At the HSE06 level, LiAg3TiSe3S (R3m) (remark: doubtful: it includes the strain energy of another functional's geometry) shows a ΔH_mix relative to LiAg3TiSe4 (P-43m) and LiAg3TiS4 (P-43m) of -0.452 meV/atom.